Measurements on Li2SiO3 (Cmc21) find a formation enthalpy of -1648.1 kJ/mol (298 K). PBE0 predicts that Li2SiO3 in Cmc21 has a formation energy of -2.6 eV per atom.

DFT (PBEsol) predicts that NaLi2YP2 in P-3m1 has a density of 3.02 g/cm³.

r2SCAN+U predicts that MnGeF6 in R-3 has a volume of 13 Å³ per atom.

DFT (r2SCAN) gives HfZn3 in Pm-3m a bulk modulus of 113 GPa.

DFT (r2SCAN) gives LaNi2GaSi in I4mm a shear modulus of 39 GPa and a Young's modulus of 104 GPa.

DFT (r2SCAN) predicts that LiMo3Se3Br in P-1 (spin polarisation off) has a volume of 21 Å³ per atom.

DFT (PBE) gives AcRh2Zn2 in I4/mmm a magnetic moment of 0.0 μB per atom.

DFT (PBE) gives CeRh2Hg in Fm-3m a density of 11.98 g/cm³, an energy above competing phases of 40 meV/atom, a cohesive energy of 4.49 eV/atom and a states at Fermi level of 1.04 per eV per atom.

DFT (r2SCAN) predicts that HfMnB4 in Pbam has a formation energy of -0.7 eV per atom.

DFT (r2SCAN) gives Rb2SrF4 in Cmce a density of 3.61 g/cm³ and a cohesive energy of 4.37 eV/atom.

DFT (r2SCAN) predicts that YAu2Si2 in I4/mmm (spin polarisation off) has a calculated band gap of 0.0 eV.

r2SCAN+U+rVV10 predicts that Tl3Ni2MnCl9 in R3m has a formation energy of -1.2 eV per atom.

DFT (PBE) gives MnFeB2 in P2_1/m a density of 6.74 g/cm³, an energy above competing phases of 1 meV/atom, a cohesive energy of 5.77 eV/atom and a states at Fermi level of 0.47 per eV per atom.

r2SCAN+rVV10 gives NaNi3TlS2 in R-3m a volume of 18 Å³ per atom.

r2SCAN+U predicts that MnHfF6 in Fm-3m has a volume of 17 Å³ per atom.

hybrid DFT (HSE06) predicts that BaSrZrSnO6 in F-43m has a calculated least direct gap of 6.02 eV.